SrTiO3-based perovskite alloy with 2 Na on the Sr sublattice and 2 Ta on the Ti sublattice per 8 formula units, one special quasirandom structure, stress-free, monoclinic Cm | r2SCAN+rVV10 (remark: not checked against measurements) | average Na bond length: 2.710 Å | shortest Na bond length: 2.453 Å | effective coordination number of Na: 10.3 | maximum sodium offset with respect to its site in the ideal structure: 0.16 Å | average Sr bond length: 2.701 Å | shortest Sr bond length: 2.550 Å